Q: What does DFT-LDA give for U2Ir2Sn (P4/mbm) (remark: doubtful: it includes the strain energy of another functional's geometry)?
A: The formation energy is -0.37 eV per atom.

Task: estimate the DFT (PBEsol) result for SnAu₈ (I4/mmm, no. 139).
Answer: formation energy -0.02 eV per atom

Q: What does DFT (PBEsol) give for W₃P₂N (R32, no. 155)?
A: The formation energy is -0.19 eV per atom.

Task: estimate the r2SCAN-L result for Pd₄PtTa₂ (C2/m, no. 12) (remark: doubtful: it includes the strain energy of another functional's geometry).
Answer: formation energy -0.45 eV per atom

Q: What does r2SCAN meta-GGA give for Ir₄Ta₂ScYSb₄ (Pm, no. 6)?
A: The formation energy is -0.90 eV per atom.

Task: estimate the r2SCAN+D3(BJ)-ATM result for In₃Sc₂Ca (P4/mmm, no. 123) (remark: doubtful: it includes the strain energy of another functional's geometry).
Answer: formation energy -0.55 eV per atom

Q: What does MS-B86bl give for WTaAs₂ (Amm2, no. 38) (remark: doubtful: it includes the strain energy of another functional's geometry)?
A: The formation energy is -0.16 eV per atom.

Task: estimate the DFT (PBEsol) result for Al₈RhCuNi₄ (Cmmm, no. 65).
Answer: formation energy -0.17 eV per atom

Task: estimate the HSE06 hybrid DFT result for Cu2SiSe2S (Cmc21).
Answer: formation energy -0.46 eV per atom

Task: estimate the PET-OMat-S (machine-learned potential) result for Ni₇Fe₂ (P3̄1m, no. 162).
Answer: formation energy -0.03 eV per atom

Task: estimate the MACE-MPA-0 (machine-learned potential) result for Hg₃CdSe₂Te₂ (R3m, no. 160).
Answer: formation energy -0.29 eV per atom

Q: What does SCAN+rVV10 give for Pd₅AgPt₂Mg₄ (C2/m, no. 12) (remark: doubtful: it includes the strain energy of another functional's geometry)?
A: The formation energy is -0.59 eV per atom.

Task: estimate the MACE-MPA-0 (machine-learned potential) result for LiK₅SbAs (R3m, no. 160).
Answer: formation energy -0.39 eV per atom

Task: estimate the DFT (PBEsol) result for GaNbHf₂ (P4/mmm, no. 123).
Answer: formation energy -0.27 eV per atom

Q: What does PET-OMat-S (machine-learned potential) give for V3Ga2 (P4/mbm)?
A: The formation energy is -0.11 eV per atom.

Q: What does r2SCAN meta-GGA give for CsPbCl2Br (P4/mbm)?
A: The formation energy is -1.73 eV per atom.

Q: What does PET-MAD-S 1.6 (machine-learned potential) give for ZnAgSc₄ (P4/mmm, no. 123)?
A: The formation energy is -0.22 eV per atom.

Q: What does vdW-DF-cx give for Pt₅Ta₄ (I4/mmm, no. 139) (remark: doubtful: it includes the strain energy of another functional's geometry)?
A: The formation energy is -0.52 eV per atom.

Task: estimate the HSE06 hybrid DFT result for Pt₄Sc₅Mg (P4/mmm, no. 123) (remark: doubtful: it includes the strain energy of another functional's geometry).
Answer: formation energy -1.14 eV per atom

Task: estimate the PET-OMat-S (machine-learned potential) result for MoCo2Al (Fm-3m).
Answer: formation energy -0.20 eV per atom

Q: What does DFT-LDA give for a sheet of Sn₂TiS₆ (P3̄1m, no. 162) (number of layers: 1)?
A: The formation energy is -0.75 eV per atom.

Q: What does DFT (PBEsol) give for Ru₂BC₃ (Fmm2, no. 42)?
A: The formation energy is 0.39 eV per atom.

Task: estimate the HSE06 hybrid DFT result for VTiNb₂O₈ (Cmmm, no. 65) (remark: doubtful: it includes the strain energy of another functional's geometry).
Answer: formation energy -2.83 eV per atom

Task: estimate the HSE06 hybrid DFT result for ordered Bi₂Se₀.₅Te₂.₅ (C2/m, no. 12) (remark: doubtful: it includes the strain energy of another functional's geometry).
Answer: formation energy -0.18 eV per atom